## unpassivated silicon (100) in the p(2×2) tilted-dimer structure, S atom (in CH3S; bonded to C, and to Si of the surface) of reacted MeSH (split into CH3S (on Si) and H (on Si)), coverage 0.85 per nm²
r²SCAN ΔSCF on r²SCAN+rVV10 geometries results
remark: its lab check passed, but had no case like this; other products may be lower
BE(S 2p3/2) relative to E_vac of the surface prior to adsorption (single-line experimental calibration): 167.28 eV